PbSr2Ge2 (Cmmm), at the r2SCAN equilibrium geometry, lattice constants ordered a < c < b | r2SCAN with spin–orbit coupling + Boltzmann transport with a constant relaxation time (remark: the same calculation in r2SCAN missed its lab check on Hall coefficients for a constant mean free path; a component's sign depends on the scattering that is assumed) | ordinary Hall effect (OHE) coefficient in a weak a-axis magnetic field at 295 K (negative for electrons): 0.421 ×10⁻¹⁰ m³/C | ordinary Hall coefficient for B ∥ b and ω_cτ ≪ 1 at 295 K (R_H < 0 for electrons): -1.73 ×10⁻¹⁰ m³/C | ordinary Hall resistivity per unit field ρ_H/B at 295 K for weak B along c (negative for electron-like conduction): 7.48 ×10⁻¹⁰ m³/C | orientationally averaged weak-field ordinary Hall coefficient at 295 K: 2.06 ×10⁻¹⁰ m³/C
the reaction SiHOCH(CH3)2* → SiOCH(CH3)2* + H* on Si-terminated C54-TiSi2(111) | rev-vdW-DF2 (remark: not checked against measurements) | ΔE_rxn (species adsorbed separately): 0.10 eV
[Pd(C6H4N3)(H2O)3]⁺ dissolved in water, square planar, singlet, ligand bound by 1 ring N; ligand, in any protonation state: benzotriazole | ωB97M-V/SMD//B3LYP-D4 with no outer waters | Pd charge in Knizia's intrinsic atomic orbital scheme: 1.01 e | intrinsic atomic orbital charge on the benzotriazole ligand: -0.51 e | mean IAO charge of the aqua ligands: 0.17 e | most positive H atomic charge (IAO): 0.449 e
C2H5 adsorbed on the (110) facet of Al3Ta with Al as the terminating layer | rev-vdW-DF2 (remark: this method missed its lab check) | ΔE_f [CH4(g)/H2(g) reference]: 1.00 eV